Within r²SCAN, Pd impurity at the W site of the WSi₂(110)/Si(111) heterointerface (1.95×10¹⁴/cm²) (remark: another sort of site lies lower; the contact is strongly strained; an idealized interface; this method failed its lab check) is found to have an energy of an interstitial in Si away from the interface, relative to the main interface site of 0.72 eV, an energy with respect to the main interfacial site when replacing silicon in the first atomic layer of WSi₂ of -1.40 eV, an energy change on moving the impurity from the main interface site to the W site in the second atomic layer of WSi₂ of 0.00 eV and a dopant energy on the W sublattice deep inside WSi₂, relative to the primary interface site of 1.30 eV.

Within r²SCAN, NiSi₂(001) contact to Si(001) with tin substituted for silicon at the interface (1.69×10¹⁴/cm²) (remark: an idealized interface; this method failed its lab check) is found to have a dopant energy on the Si sublattice deep inside NiSi₂, relative to the primary interface site of 0.80 eV.

Within HSE, substitutional Se on Ge or Si sites at the Si₀.₅Ge₀.₅/Si(001) interface (1.69×10¹⁴/cm²) (remark: the alloy is an ordered stand-in) is found to have an E(Si site, interior of Si) − E(main interface site) of 0.02 eV, a substitutional impurity energy in the first atomic plane of silicon, referenced to the principal interfacial site of 0.02 eV, an energy change on moving the impurity from the main interface site to the Ge site in the second atomic layer of Si₀.₅Ge₀.₅ of 0.00 eV and a dopant energy on the Ge sublattice deep inside Si₀.₅Ge₀.₅, relative to the primary interface site of 0.05 eV.

Te_Ge or Te_Si substitutional defect at the C49-TiSi₂(010)/Si₀.₅Ge₀.₅(001) interface (1.62×10¹⁴/cm²) was studied in r²SCAN (remark: a lone dopant may differ; an idealized interface; this method failed its lab check), where its −E_seg for a dopant on the Si site in bulk C49-TiSi₂, with E_seg = E(main interface site) − E(bulk) equals 3.20 eV.

Within HSE, In in place of Ge or Si at the interface of C49-TiSi2(010) on Si0.5Ge0.5(001) (1.62×10¹⁴ per cm²) (remark: a nearly equal site gives another shift; an idealized interface; the same calculation in r2SCAN failed its lab check) is found to have a dopant energy on the Si sublattice deep inside Si₀.₅Ge₀.₅, relative to the primary interface site of 1.09 eV, an energy to move the dopant from the main interface site to the Si site in the third atomic layer of Si₀.₅Ge₀.₅ of 0.60 eV, an energy with respect to the main interfacial site when replacing silicon in the first atomic layer of Si₀.₅Ge₀.₅ of 0.02 eV, an energy with respect to the main interfacial site when replacing germanium in the first atomic layer of Si₀.₅Ge₀.₅ of 0.00 eV and a −E_seg for a dopant on the Si site in bulk C49-TiSi₂, with E_seg = E(main interface site) − E(bulk) of 1.38 eV.

Within r²SCAN, Co in place of Ni at the interface of NiSi2(001) on Si(001) (1.69×10¹⁴ per cm²) (remark: an idealized interface; this method failed its lab check) is found to have an energy of an interstitial in Si away from the interface, relative to the main interface site of 3.08 eV, an energy with respect to the main interfacial site when replacing nickel in the first atomic layer of NiSi₂ of 0.49 eV, an energy to move the dopant from the main interface site to the Ni site in the third atomic layer of NiSi₂ of 0.00 eV and a dopant energy on the Ni sublattice deep inside NiSi₂, relative to the primary interface site of -0.17 eV.

Within r²SCAN, Sb in place of Ge or Si at the interface of NiSi0.5Ge0.5(10-1) on Si0.5Ge0.5(111) (1.88×10¹⁴ per cm²) (remark: a nearly equal site gives another shift; an idealized interface; this method failed its lab check) is found to have an energy with respect to the main interfacial site when replacing silicon in the first atomic layer of NiSi₀.₅Ge₀.₅ of 0.01 eV and a dopant energy on the Ge sublattice deep inside NiSi₀.₅Ge₀.₅, relative to the primary interface site of 0.53 eV.

Within r²SCAN, Ge in place of Si at the interface of Sc3Si5(11-20) on Si(001) (1.12×10¹⁴ per cm²) (remark: an idealized interface; this method failed its lab check) is found to have an E(Si site, interior of Si) − E(main interface site) of 0.22 eV, an energy at the substitutional site in the seventh Si atomic layer relative to the main interface site of 0.21 eV, a relative energy (Si site in the 3rd Si atomic layer vs. main interface site) of 0.19 eV, a substitutional impurity energy in the first atomic plane of silicon, referenced to the principal interfacial site of 0.00 eV, an energy with respect to the main interfacial site when replacing silicon in the first atomic layer of Sc₃Si₅ of 0.03 eV and an energy to move the dopant from the main interface site to the Si site in the third atomic layer of Sc₃Si₅ of 0.19 eV.

Within r²SCAN, Al(001)/GaAs(001) interface with As termination and Te on the As site (1.56×10¹⁴/cm²) (remark: an idealized interface; this method failed its lab check on Si and Ge) is found to have a dopant energy on the As sublattice deep inside GaAs, relative to the primary interface site of 1.00 eV, a relative energy ΔE (substituting for As in GaAs atomic layer 7, main interface site = 0) of 0.77 eV, an energy to move the dopant from the main interface site to the As site in the third atomic layer of GaAs of 0.29 eV and an energy with respect to the main interfacial site when replacing arsenic in the first atomic layer of GaAs of 0.00 eV.

Si→N substitution at the NiSi(100)/Si(111) junction interface (1.3×10¹⁴/cm²) was studied in HSE (remark: another sort of site lies lower; the contact is strongly strained; an idealized interface; the same calculation in r2SCAN failed its lab check), where its relative energy (Si site in the 3rd Si atomic layer vs. main interface site) equals 1.24 eV, its E_rel of the interface interstitial vs. the main interface site equals -0.28 eV, its energy for Si-site substitution in the second atomic layer of Si with respect to the main interfacial site equals 0.00 eV and its dopant energy on the Si sublattice deep inside NiSi, relative to the primary interface site equals 3.65 eV.

Within r²SCAN, Tl in place of Ge or Si at the interface of Ge on Si(110) (1.59×10¹⁴ per cm²) is found to have an energy for Ge-site substitution in the second atomic layer of Ge with respect to the main interfacial site of 0.00 eV and an E(Ge site, interior of Ge) − E(main interface site) of -0.04 eV.

Within r²SCAN, NiSi₂(001) contact to Si(001) with germanium substituted for silicon at the interface (1.69×10¹⁴/cm²) (remark: an idealized interface; this method failed its lab check) is found to have an E(Si site, interior of Si) − E(main interface site) of 0.00 eV, an energy at the substitutional site in the seventh Si atomic layer relative to the main interface site of 0.00 eV, a relative energy (Si site in the 3rd Si atomic layer vs. main interface site) of 0.00 eV, an energy for Si-site substitution in the second atomic layer of Si with respect to the main interfacial site of 0.13 eV, a substitutional impurity energy in the first atomic plane of silicon, referenced to the principal interfacial site of 0.28 eV and a dopant energy on the Si sublattice deep inside NiSi₂, relative to the primary interface site of 0.56 eV.

Within HSE, Ge→S substitution at the NiGe(212)/Ge(001) junction interface (1.55×10¹⁴/cm²) (remark: a nearly equal site gives another shift; the contact is strongly strained; an idealized interface; the same calculation in r2SCAN failed its lab check) is found to have an E(Ge site, interior of Ge) − E(main interface site) of 1.78 eV, a relative energy (Ge site in the 3rd Ge atomic layer vs. main interface site) of 0.57 eV, a substitutional impurity energy in the first atomic plane of germanium, referenced to the principal interfacial site of 0.00 eV and a dopant energy on the Ge sublattice deep inside NiGe, relative to the primary interface site of 0.60 eV.

Within r²SCAN, C in place of Ge or Si at the interface of Si0.5Ge0.5 on Ge(001) (1.55×10¹⁴ per cm²) (remark: the alloy is an ordered stand-in) is found to have an energy change on moving the impurity from the main interface site to the Si site in the second atomic layer of Si₀.₅Ge₀.₅ of 0.00 eV, a dopant energy on the Ge sublattice deep inside Si₀.₅Ge₀.₅, relative to the primary interface site of 0.06 eV and a dopant energy on the Si sublattice deep inside Si₀.₅Ge₀.₅, relative to the primary interface site of 0.06 eV.

Within HSE, La substituting for Si at the SiO₂/4H-SiC(0001) interface (1.74×10¹⁴/cm²) (remark: energies inside the oxide are probably several eV too high; an idealized interface; this method failed its lab check) is found to have a substitutional site energy on the Si site in the interior of 4H-SiC, relative to the main interface site of 5.26 eV, a relative energy of the impurity substituting for Si at the interface, referenced to the main interface site of 0.00 eV and a dopant energy on the Si sublattice deep inside SiO₂, relative to the primary interface site of 2.45 eV.

Within HSE, H as an interstitial at the interface of CoSi2(001) on Si(001), with half a plane of Co (1.69×10¹⁴ per cm²) (remark: the contact is strongly strained; an idealized interface; the same calculation in r2SCAN failed its lab check) is found to have an energy of an interstitial in Si away from the interface, relative to the main interface site of 2.09 eV, an E_rel of the interface interstitial vs. the main interface site of 0.00 eV and an interstitial site energy in the bulk-like region of CoSi₂, referenced to the main interfacial site of 0.95 eV.

Se_As or Se_P at the In₀.₅Ga₀.₅P/GaAs(001) interface (1.56×10¹⁴/cm²) was studied in r²SCAN, where its dopant energy on the As sublattice deep inside GaAs, relative to the primary interface site equals 0.15 eV, its relative energy ΔE (substituting for As in GaAs atomic layer 7, main interface site = 0) equals 0.15 eV, its energy to move the dopant from the main interface site to the As site in the third atomic layer of GaAs equals 0.15 eV, its energy with respect to the main interfacial site when replacing arsenic in the first atomic layer of GaAs equals 0.07 eV, its energy change on moving the impurity from the main interface site to the P site in the second atomic layer of In₀.₅Ga₀.₅P equals 0.00 eV and its dopant energy on the P sublattice deep inside In₀.₅Ga₀.₅P, relative to the primary interface site equals -0.02 eV.

Within HSE, interstitial Cl at the In₀.₅Al₀.₅P/In₀.₅Ga₀.₅P(001) interface (1.55×10¹⁴/cm²) is found to have an interstitial site energy in the bulk-like region of In₀.₅Ga₀.₅P, referenced to the main interfacial site of 0.18 eV, an E_rel of the interface interstitial vs. the main interface site of 0.00 eV and an interstitial site energy in the bulk-like region of In₀.₅Al₀.₅P, referenced to the main interfacial site of 0.04 eV.

Within HSE, Sn occupying the Si site at the junction of C49 TiSi₂(010) with Si(001) (1.69×10¹⁴/cm²) (remark: the contact is strongly strained; an idealized interface; the same calculation in r2SCAN failed its lab check) is found to have an E(Si site, interior of Si) − E(main interface site) of 0.30 eV, a relative energy (Si site in the 3rd Si atomic layer vs. main interface site) of 0.11 eV, a substitutional impurity energy in the first atomic plane of silicon, referenced to the principal interfacial site of 0.00 eV, a ΔE (Si-substitutional, 1st atomic layer of C49-TiSi₂, vs. main interface site) of 0.05 eV and a −E_seg for a dopant on the Si site in bulk C49-TiSi₂, with E_seg = E(main interface site) − E(bulk) of 1.54 eV.

Sn substituting for Ge or Si at the NiSi₀.₅Ge₀.₅(101̄)/Si₀.₅Ge₀.₅(111) interface (1.88×10¹⁴/cm²) was studied in HSE (remark: an idealized interface; the same calculation in r2SCAN failed its lab check), where its dopant energy on the Si sublattice deep inside Si₀.₅Ge₀.₅, relative to the primary interface site equals 0.51 eV, its energy to move the dopant from the main interface site to the Ge site in the third atomic layer of Si₀.₅Ge₀.₅ equals 0.39 eV, its energy with respect to the main interfacial site when replacing silicon in the first atomic layer of NiSi₀.₅Ge₀.₅ equals 0.00 eV and its dopant energy on the Ge sublattice deep inside NiSi₀.₅Ge₀.₅, relative to the primary interface site equals 0.47 eV.

Within r²SCAN, Si substituting for Ge at the interface between GaAs and the Ge(110) substrate (1.46×10¹⁴/cm²) is found to have an E(Ge site, interior of Ge) − E(main interface site) of 0.04 eV, an energy on the substitutional site in the fourth atomic layer of Ge relative to the main interface site of 0.04 eV, an energy for Ge-site substitution in the second atomic layer of Ge with respect to the main interfacial site of 0.04 eV and a substitutional impurity energy in the first atomic plane of germanium, referenced to the principal interfacial site of 0.00 eV.

Within r²SCAN, NiGe(212)/Ge(001), Cl interstitial at the interface (1.55×10¹⁴/cm²) (remark: another sort of site lies lower; the contact is strongly strained; an idealized interface; this method failed its lab check) is found to have an energy of an interstitial in Ge away from the interface, relative to the main interface site of 2.08 eV, an E_rel of the interface interstitial vs. the main interface site of 0.00 eV, a relative energy of the impurity substituting for Ge at the interface, referenced to the main interface site of 0.07 eV, a dopant energy on the Ge sublattice deep inside NiGe, relative to the primary interface site of 1.37 eV and an interstitial site energy in the bulk-like region of NiGe, referenced to the main interfacial site of 3.16 eV.

Within r²SCAN, MoSi₂(001)/Si(110), Cl interstitial at the interface (1.59×10¹⁴/cm²) (remark: another sort of site lies lower; the contact is strongly strained; a lone dopant may differ; an idealized interface; this method failed its lab check) is found to have an energy of an interstitial in Si away from the interface, relative to the main interface site of 2.12 eV, an E_rel of the interface interstitial vs. the main interface site of 0.00 eV, a dopant energy on the Si sublattice deep inside MoSi₂, relative to the primary interface site of 3.51 eV and an interstitial site energy in the bulk-like region of MoSi₂, referenced to the main interfacial site of 6.79 eV.

Within HSE, Mo in place of Ti at the interface of C49-TiSi2(010) on Si0.5Ge0.5(001) (1.62×10¹⁴ per cm²) (remark: an idealized interface; the same calculation in r2SCAN failed its lab check) is found to have a relative energy of a dopant substituting for Ti in the 2nd atomic layer of C49-TiSi₂ (main interface site = 0) of 0.00 eV and a −E_seg for a dopant on the Ti site in bulk C49-TiSi₂, with E_seg = E(main interface site) − E(bulk) of 0.83 eV.

Within HSE, substitutional Zn on Ge or Si sites at the Si₀.₅Ge₀.₅/Si(111) interface (1.95×10¹⁴/cm²) (remark: the alloy is an ordered stand-in) is found to have an E(Si site, interior of Si) − E(main interface site) of 0.53 eV, an energy with respect to the main interfacial site when replacing silicon in the first atomic layer of Si₀.₅Ge₀.₅ of 0.01 eV, an energy change on moving the impurity from the main interface site to the Si site in the second atomic layer of Si₀.₅Ge₀.₅ of 0.00 eV and a dopant energy on the Si sublattice deep inside Si₀.₅Ge₀.₅, relative to the primary interface site of -0.06 eV.

Within HSE, Si→As substitution at the Y₃Si₅(0001)/Si(111) junction interface (1.3×10¹⁴/cm²) (remark: a lone dopant may differ; an idealized interface; the same calculation in r2SCAN failed its lab check) is found to have an E(Si site, interior of Si) − E(main interface site) of 0.87 eV, a relative energy (Si site in the 3rd Si atomic layer vs. main interface site) of 0.78 eV, an energy change on moving the impurity from the main interface site to the Si site in the second atomic layer of Y₃Si₅ of 0.00 eV and a dopant energy on the Si sublattice deep inside Y₃Si₅, relative to the primary interface site of -0.56 eV.

Bi in place of Si at the interface of NiSi(100) on Si(111) (1.3×10¹⁴ per cm²) was studied in HSE (remark: the contact is strongly strained; an idealized interface; the same calculation in r2SCAN failed its lab check), where its E(Si site, interior of Si) − E(main interface site) equals 0.93 eV, its relative energy (Si site in the 3rd Si atomic layer vs. main interface site) equals 0.39 eV, its substitutional impurity energy in the first atomic plane of silicon, referenced to the principal interfacial site equals 0.00 eV and its dopant energy on the Si sublattice deep inside NiSi, relative to the primary interface site equals 1.40 eV.

Pt/β-Ga₂O₃ junction, Pt(110) on β-Ga₂O₃(100), with Ge_Ga at the interface (1.89×10¹⁴/cm²) was studied in HSE (remark: a lone dopant may differ; an idealized interface; the same calculation in r2SCAN failed its lab check on Si and Ge), where its substitutional impurity energy on the Ga site in bulk β-Ga₂O₃, relative to the main interface site equals 1.25 eV, its substitutional site energy on the Ga site in the fourth atomic layer of β-Ga₂O₃, relative to the main interface site equals 0.54 eV and its relative energy of the impurity substituting for Ga in the first β-Ga₂O₃ atomic layer, referenced to the main interface site equals 0.00 eV.

Fe as an interstitial at the interface of SiO2 on Si(001), rough model (1.69×10¹⁴ per cm²) was studied in HSE (remark: a nearly equal site gives another shift; energies inside the oxide are probably several eV too high; an idealized interface; this method failed its lab check), where its energy of an interstitial in Si away from the interface, relative to the main interface site equals -0.13 eV, its E_rel of the interface interstitial vs. the main interface site equals 0.00 eV and its interstitial site energy in the bulk-like region of SiO₂, referenced to the main interfacial site equals 1.94 eV.

Within r²SCAN, Mn_Al or Mn_Ga at the Al₀.₂₅Ga₀.₇₅As/GaAs(001) interface (1.56×10¹⁴/cm²) is found to have a dopant energy on the Ga sublattice deep inside GaAs, relative to the primary interface site of -0.02 eV, a relative energy ΔE (substituting for Ga in GaAs atomic layer 7, main interface site = 0) of -0.01 eV, an energy to move the dopant from the main interface site to the Ga site in the third atomic layer of GaAs of 0.00 eV, an energy with respect to the main interfacial site when replacing gallium in the first atomic layer of GaAs of 0.00 eV, an energy change on moving the impurity from the main interface site to the Ga site in the second atomic layer of Al₀.₂₅Ga₀.₇₅As of 0.01 eV and an energy change on moving the impurity from the main interface site to the Al site in the second atomic layer of Al₀.₂₅Ga₀.₇₅As of 0.00 eV.

Pt in place of Ti at the interface of C49-TiSi2(021) on Si(110) (1.19×10¹⁴ per cm²) was studied in r²SCAN (remark: another sort of site lies lower; a nearly equal site gives another shift; the contact is strongly strained; an idealized interface; this method failed its lab check), where its E(Si site, interior of Si) − E(main interface site) equals 1.32 eV, its substitutional impurity energy in the first atomic plane of silicon, referenced to the principal interfacial site equals -0.50 eV, its E_rel of the interface interstitial vs. the main interface site equals -0.47 eV, its E(Ti site, 3rd atomic layer of C49-TiSi₂) − E(main interface site) equals 0.00 eV, its −E_seg for a dopant on the Ti site in bulk C49-TiSi₂, with E_seg = E(main interface site) − E(bulk) equals 1.84 eV and its −E_seg for a dopant on the Si site in bulk C49-TiSi₂, with E_seg = E(main interface site) − E(bulk) equals 0.11 eV.

Sb_Si at the graded SiO₂/Si(111) interface (1.95×10¹⁴/cm²) was studied in r²SCAN (remark: a nearly equal site gives another shift; energies inside the oxide are probably several eV too high; an idealized interface; this method failed its lab check), where its dopant energy on the O sublattice deep inside SiO₂, relative to the primary interface site equals 0.59 eV.